Simulation summary

Q: What does r2SCAN meta-GGA give for cerium hafnium oxide (CeHf$_{7}$O$_{16}$) (No. 1)?
A: The average QTAIM atomic volume of Ce is 14.5 Å3, the average QTAIM atomic volume of Hf is 9.9 Å3 and the average QTAIM atomic volume of O is 12.0 Å3.

Q: What does r2SCAN meta-GGA give for the Ta-Mo compound Ta$_{2}$Mo$_{3}$ (No. 166)?
A: The average QTAIM atomic volume of Ta is 15.5 Å3 and the average QTAIM atomic volume of Mo is 17.1 Å3.

Task: estimate the r2SCAN+U result for CuAu2F8 (P21/c).
Answer: average QTAIM atomic volume of Cu 9.0 Å3, average QTAIM atomic volume of Au 17.0 Å3 and average QTAIM atomic volume of F 13.5 Å3

Q: What does r2SCAN+rVV10 give for barium zinc bismuth oxide (Ba$_{2}$Zn$_{2}$Bi$_{2}$O) (No. 194)?
A: The average QTAIM atomic volume of Ba is 27.7 Å3, the average QTAIM atomic volume of Zn is 17.4 Å3, the average QTAIM atomic volume of Bi is 43.3 Å3 and the average QTAIM atomic volume of O is 14.6 Å3.

Q: What does r2SCAN+U give for cobalt platinum neptunium oxide (CoPtNpO$_{6}$) (No. 163)?
A: The average QTAIM atomic volume of Co is 9.3 Å3, the average QTAIM atomic volume of Pt is 12.4 Å3, the average QTAIM atomic volume of Np is 13.9 Å3 and the average QTAIM atomic volume of O is 11.8 Å3.

Task: estimate the r2SCAN meta-GGA result for the Ba-Ag-In-Ga compound BaAg$_{2}$InGa (No. 44).
Answer: average QTAIM atomic volume of Ba 27.6 Å3, average QTAIM atomic volume of Ag 25.0 Å3, average QTAIM atomic volume of In 25.7 Å3 and average QTAIM atomic volume of Ga 22.5 Å3

Q: What does r2SCAN meta-GGA give for Pd7AuTe2 (I4/mmm)?
A: The average QTAIM atomic volume of Pd is 17.2 Å3, the average QTAIM atomic volume of Au is 17.8 Å3 and the average QTAIM atomic volume of Te is 21.0 Å3.

Q: What does r2SCAN meta-GGA give for barium indium oxide (Ba$_{8}$In$_{8}$O$_{19}$) (No. 8)?
A: The average QTAIM atomic volume of Ba is 24.0 Å3, the average QTAIM atomic volume of In is 15.2 Å3 and the average QTAIM atomic volume of O is 15.5 Å3.

Q: What does r2SCAN+rVV10 give for potassium erbium telluride (KErTe$_{2}$) (No. 166)?
A: The average QTAIM atomic volume of K is 22.1 Å3, the average QTAIM atomic volume of Er is 17.1 Å3 and the average QTAIM atomic volume of Te is 48.9 Å3.

Task: estimate the r2SCAN meta-GGA result for Sc$_{6}$Ge$_{2}$SbS$_{3}$ (No. 12).
Answer: average QTAIM atomic volume of Sc 11.3 Å3, average QTAIM atomic volume of Ge 30.1 Å3, average QTAIM atomic volume of Sb 34.0 Å3 and average QTAIM atomic volume of S 26.8 Å3

Q: What does r2SCAN meta-GGA give for LaPd2AsP (P4/nmm)?
A: The average QTAIM atomic volume of La is 21.0 Å3, the average QTAIM atomic volume of Pd is 18.1 Å3, the average QTAIM atomic volume of As is 18.7 Å3 and the average QTAIM atomic volume of P is 18.2 Å3.

Task: estimate the r2SCAN+rVV10 result for PbMo$_{2}$O$_{5}$(SeO$_{3}$)$_{2}$ (No. 2).
Answer: average QTAIM atomic volume of Pb 21.5 Å3, average QTAIM atomic volume of Mo 9.3 Å3, average QTAIM atomic volume of Se 14.8 Å3 and average QTAIM atomic volume of O 14.6 Å3

Task: estimate the r2SCAN+rVV10 result for the Ba-Pt-Bi compound BaPtBi$_{3}$ (No. 31).
Answer: average QTAIM atomic volume of Ba 27.7 Å3, average QTAIM atomic volume of Pt 26.9 Å3 and average QTAIM atomic volume of Bi 33.1 Å3

Task: estimate the r2SCAN meta-GGA result for sillenite-type bismuth silicon oxide.
Answer: average QTAIM atomic volume of Bi 19.7 Å3, average QTAIM atomic volume of Si 2.9 Å3 and average QTAIM atomic volume of O 14.2 Å3

Q: What does r2SCAN meta-GGA give for rhodium palladium antimonide (RhPd$_{2}$Sb$_{6}$) (No. 162)?
A: The average QTAIM atomic volume of Rh is 21.2 Å3, the average QTAIM atomic volume of Pd is 19.4 Å3 and the average QTAIM atomic volume of Sb is 25.2 Å3.

Q: What does r2SCAN meta-GGA give for the Ca-Ru-Zn compound Ca$_{3}$Ru$_{2}$Zn$_{9}$ (No. 71)?
A: The average QTAIM atomic volume of Ca is 13.7 Å3, the average QTAIM atomic volume of Ru is 21.0 Å3 and the average QTAIM atomic volume of Zn is 18.6 Å3.

Task: estimate the r2SCAN+rVV10 result for Ca$_{4}$As$_{2}$Se (No. 227).
Answer: average QTAIM atomic volume of Ca 16.7 Å3, average QTAIM atomic volume of As 50.2 Å3 and average QTAIM atomic volume of Se 59.9 Å3

Q: What does r2SCAN meta-GGA give for Ce2PO2 (P-3m1)?
A: The average QTAIM atomic volume of Ce is 18.0 Å3, the average QTAIM atomic volume of P is 27.9 Å3 and the average QTAIM atomic volume of O is 13.9 Å3.

Task: estimate the r2SCAN meta-GGA result for the Ba-Ga-Sn compound Ba$_{2}$GaSn (No. 11).
Answer: average QTAIM atomic volume of Ba 33.3 Å3, average QTAIM atomic volume of Ga 38.2 Å3 and average QTAIM atomic volume of Sn 47.3 Å3

Q: What does r2SCAN meta-GGA give for the Ca-Cu-Ga compound Ca$_{2}$CuGa$_{6}$ (No. 164)?
A: The average QTAIM atomic volume of Ca is 13.9 Å3, the average QTAIM atomic volume of Cu is 17.1 Å3 and the average QTAIM atomic volume of Ga is 20.7 Å3.

Task: estimate the r2SCAN+rVV10 result for C$_{28}$H$_{18}$N$_{4}$O$_{8}$Zn$_{2}$ (No. 2).
Answer: average QTAIM atomic volume of N 12.7 Å3, average QTAIM atomic volume of H 6.2 Å3, average QTAIM atomic volume of Zn 10.9 Å3, average QTAIM atomic volume of C 9.7 Å3 and average QTAIM atomic volume of O 17.5 Å3

Q: What does r2SCAN meta-GGA give for lithium neodymium silver oxide (LiNd$_{4}$AgO$_{8}$) (No. 65)?
A: The average QTAIM atomic volume of Li is 3.5 Å3, the average QTAIM atomic volume of Ag is 15.5 Å3, the average QTAIM atomic volume of Nd is 16.3 Å3 and the average QTAIM atomic volume of O is 13.9 Å3.

Q: What does r2SCAN meta-GGA give for the Na-Au-In compound Na$_{3}$AuIn$_{2}$ (No. 227)?
A: The average QTAIM atomic volume of Na is 12.5 Å3, the average QTAIM atomic volume of Au is 31.4 Å3 and the average QTAIM atomic volume of In is 42.7 Å3.

Q: What does r2SCAN meta-GGA give for niobium iridium germanide (NbIrGe) (No. 62)?
A: The average QTAIM atomic volume of Nb is 13.9 Å3, the average QTAIM atomic volume of Ir is 19.1 Å3 and the average QTAIM atomic volume of Ge is 13.7 Å3.